DFT results

DFT-r2SCAN predicts that LuLaZnSiO6 (R3) has an enthalpy of formation of -3.1 eV/atom.
HSE06+D3(BJ) gives Tl2SrO2 (R-3m) an enthalpy of formation of -1.5 eV/atom.
DFT (LDA) predicts that SrSb2SnO6 (R3) (remark: doubtful: it includes the strain energy of another functional's geometry) has an enthalpy of formation of -2.0 eV/atom.
DFT-r2SCAN predicts that InGa3BSb5 (R3m) has an average volume per atom of 28 A^3/atom.